When WMoAgAl5 (space group P4/mmm) (+1.2% biaxial strain in the (100) plane) is calculated with r2SCAN, the density of states within about 0.2 eV of the Fermi level is 0.138 states/eV per atom, the energy relative to the unstrained cell is 3.203 meV/atom and the mean in-plane stress, positive in tension is 2.786 GPa.
When TiTaC2 (space group R-3m) is calculated with LDA, the density of states within about 0.2 eV of the Fermi level is 0.294 states/eV per atom and the mean Fermi velocity is 6.798 10⁵ m/s.
We ran PBE on Fe₅Mn₃ (space group Cmmm) (remark: doubtful) and found that its density of states within about 0.2 eV of the Fermi level is 1.087 states/eV per atom, its spin polarisation near the Fermi level is 25.27 % and its largest spin moment on one atom is 2.214 μB.
We ran WC on CoNi₃Sn₄ (space group P2/m) and found that its density of states within about 0.2 eV of the Fermi level is 0.558 states/eV per atom.
We ran BLYP on fcc Cu and found that its density of states within about 0.2 eV of the Fermi level is 0.294 states/eV per atom and its mean Fermi velocity is 11.44 10⁵ m/s.
When Li₂I₃ (space group R3̄c) is calculated with PBEsol, the density of states within about 0.2 eV of the Fermi level is 0.976 states/eV per atom.
When PtFe (space group Pm3̄m) is calculated with RPBE (remark: not the ground state), the density of states within about 0.2 eV of the Fermi level is 1.359 states/eV per atom, the mean Fermi velocity is 3.056 10⁵ m/s, the spin polarisation near the Fermi level is -79.69 % and the largest spin moment on one atom is 3.054 μB. Experimentally, PtFe (chemically ordered) has an ordered moment of 2.8 μB (for Fe, neutron diffraction).
We ran revTPSS on NiAs-type PtSb (space group P63/mmc) and found that its density of states within about 0.2 eV of the Fermi level is 0.476 states/eV per atom.
When LiInO₂ (space group P4/mmm) (under 15 GPa pressure) is calculated with rev-vdW-DF2, the density of states within about 0.2 eV of the Fermi level is 0.059 states/eV per atom.
We ran LDA on VCuI₂F (space group P2/m) (in the VCuBr₂F lattice) and found that its density of states within about 0.2 eV of the Fermi level is 0.627 states/eV per atom, its spin polarisation near the Fermi level is 72.69 % and its largest spin moment on one atom is 2.389 μB.
We ran LDA on Bi₂CuSn (space group C2/m) (under 0.5 GPa pressure) and found that its density of states within about 0.2 eV of the Fermi level is 0.535 states/eV per atom and its mean Fermi velocity is 9.271 10⁵ m/s.
When AuNiSn₂ (space group P3̄m1) (in the PdNiSn₂ lattice) is calculated with revTPSS, the density of states within about 0.2 eV of the Fermi level is 0.397 states/eV per atom and the mean Fermi velocity is 8.124 10⁵ m/s.
We ran PBE on MoCo (space group Pm3̄m) and found that its density of states within about 0.2 eV of the Fermi level is 1.459 states/eV per atom, its mean Fermi velocity is 3.302 10⁵ m/s, its spin polarisation near the Fermi level is -17.39 %, its largest spin moment on one atom is 1.527 μB and its energy relative to the P4/mmm structure is 134.7 meV/atom.
We ran PBE+D3(BJ) on CuSe (space group P6₃mc) and found that its density of states within about 0.2 eV of the Fermi level is 0.725 states/eV per atom, its mean Fermi velocity is 4.874 10⁵ m/s and its energy relative to the P63/mmc structure is 19.49 meV/atom.
When AgIn2 (space group I4/mmm) (at 0.5 GPa) is calculated with PBE, the density of states within about 0.2 eV of the Fermi level is 0.433 states/eV per atom and the mean Fermi velocity is 11.50 10⁵ m/s.
When MnZn (space group Pm3̄m) (in the AgZn lattice) is calculated with WC, the density of states within about 0.2 eV of the Fermi level is 0.818 states/eV per atom, the mean Fermi velocity is 3.579 10⁵ m/s, the spin polarisation near the Fermi level is -48.44 % and the largest spin moment on one atom is 3.456 μB. In experiments on unstrained Mn0.50Zn0.50 (alloy, β1, CsCl type, Pm-3m), the ordered moment is 3.4 μB (for Mn, canted, total Mn moment, neutron diffraction).
When InAuSb2 (space group P3m1) is calculated with PW91, the density of states within about 0.2 eV of the Fermi level is 0.522 states/eV per atom and the mean Fermi velocity is 6.507 10⁵ m/s.
We ran PBE on Sn3Ge5C2 (space group Imm2) (+3% biaxial strain in the (001) plane, other dimensions held) (remark: doubtful: the k-mesh, or the interpolation on it, may be too coarse) and found that its density of states within about 0.2 eV of the Fermi level is 0.196 states/eV per atom.
When orthorhombic PtSi (space group Pnma) (+2% biaxial strain in the (001) plane, other dimensions held) is calculated with PBE, the density of states within about 0.2 eV of the Fermi level is 0.251 states/eV per atom, the energy relative to the unstrained cell is 13.51 meV/atom and the mean in-plane stress, positive in tension is 6.677 GPa.
We ran revPBE on HfZrTiN₃ (space group P3m1) ((0001) biaxial strain, ε = -1.5%) (remark: doubtful: the k-mesh, or the interpolation on it, may be too coarse) and found that its density of states within about 0.2 eV of the Fermi level is 0.336 states/eV per atom.
When Nb₂NAsO (space group P2/m) is calculated with TPSS, the density of states within about 0.2 eV of the Fermi level is 0.519 states/eV per atom.
We ran r2SCAN on CuTaTe₃ (space group Amm2) and found that its density of states within about 0.2 eV of the Fermi level is 0.559 states/eV per atom.
We ran rSCAN on HfWO₄ (space group P4/mmm) ((110) biaxial strain, ε = +2%) and found that its density of states within about 0.2 eV of the Fermi level is 0.737 states/eV per atom.
We ran PBE on VZn₃ (space group Pm3̄m) and found that its density of states within about 0.2 eV of the Fermi level is 0.506 states/eV per atom and its mean Fermi velocity is 3.569 10⁵ m/s.
When Ge2InGaTe5 (space group P3m1) is calculated with LDA (remark: doubtful: the k-mesh, or the interpolation on it, may be too coarse), the density of states within about 0.2 eV of the Fermi level is 0.363 states/eV per atom.
We ran SCAN on Rb2CdHfS4 (space group P-6m2) (on the lattice of Rb2CdHfSe4) (remark: doubtful: the average over energy may be far from the value at the Fermi level itself, and can even change the other way) and found that its density of states within about 0.2 eV of the Fermi level is 0.435 states/eV per atom.
We ran PBEsol on AgPt (space group P6̄m2) (in the AgAl lattice) and found that its density of states within about 0.2 eV of the Fermi level is 0.457 states/eV per atom, its mean Fermi velocity is 6.666 10⁵ m/s, its Drude plasma energy (mean over directions) is 6.044 eV, its Drude plasma energy (in the basal plane) is 6.873 eV, its Drude plasma energy (along c) is 3.888 eV and its resistivity times mean free path, ρλ (mean over directions) is 9.615 10⁻¹⁶ Ω m².
When ordered Mo₀.₈₇₅W₀.₁₂₅ (space group Im3̄m) (-3% [001] uniaxial strain) is calculated with r2SCAN+rVV10, the density of states within about 0.2 eV of the Fermi level is 0.505 states/eV per atom.
We ran WC on ordered AgGa₀.₅Al₁.₅ (space group Pmmm) (under 3 GPa pressure) and found that its density of states within about 0.2 eV of the Fermi level is 0.385 states/eV per atom.
We ran PBEsol on CdPbO₃ (space group R32) (remark: doubtful) and found that its density of states within about 0.2 eV of the Fermi level is 0.065 states/eV per atom.
We ran PBEsol on ordered Ge₂.₅Si₁.₅C (space group R3m) ((0001) biaxial strain, ε = -3%) and found that its density of states within about 0.2 eV of the Fermi level is 0.179 states/eV per atom and its mean in-plane stress, positive in tension is -4.824 GPa.
When Heusler Ni2MnSn (space group Fm-3m) (-2.25% biaxial strain in the (111) plane, other dimensions held) is calculated with PBEsol, the density of states within about 0.2 eV of the Fermi level is 0.648 states/eV per atom, the mean Fermi velocity is 4.355 10⁵ m/s, the spin polarisation near the Fermi level is -30.22 %, the largest spin moment on one atom is 3.380 μB, the energy relative to the unstrained cell is 17.71 meV/atom and the mean in-plane stress, positive in tension is -9.888 GPa.